First-principles data

According to HSE, Li6TeO6 (lithium orthotellurate) (R-3) has a formation energy from the elements of -1.8 eV/atom.
According to r²SCAN, MnCoGa (P4/nmm) has a formation energy from the elements of -0.2 eV/atom.
According to r²SCAN, Sr8CdMn3Ge8O4S24 (I-4) has a formation energy from the elements of -1.5 eV/atom.
According to r2SCAN+rVV10, CdI2-type vanadium(II) iodide (P-3m1) has a formation energy from the elements of -0.9 eV/atom. In the lab, it shows a formation enthalpy of -263.6 kJ/mol (298 K).